First-principles data

With r2SCAN+rVV10 shifted to the HSE06 gap, we obtain for C8H8O3 in P-1 a refractive index at 589 nm for light polarized at 24° to a of 1.51, a RI at 589 nm (33° from the c axis) of 1.91 and a refractive index n at 48° from [010] (λ = 589 nm) of 2.08.
With r2SCAN+rVV10 shifted to the HSE06 gap, we obtain for DyBiBr6 in C2, no. 5 a RI (λ = 589 nm, ⊥ ab plane) of 2.12, a refractive index for 589 nm light polarised parallel to the a-axis of 2.18 and a n_b(589 nm) of 2.19.
Calculations on La3FeGaS7 in P63, no. 173 with r2SCAN shifted to the HSE06 gap yield a n_⊥c (λ = 589 nm) of 2.46 and a c-axis refractive index at 589 nm of 2.47.
With r2SCAN+rVV10 shifted to the HSE06 gap, we obtain for Cs2NiMoSe4 in Fddd, no. 70 a refractive index for 589 nm light polarised parallel to the a-axis of 3.82, a n_b(589 nm) of 1.74 and a c-axis refractive index at 589 nm of 2.06.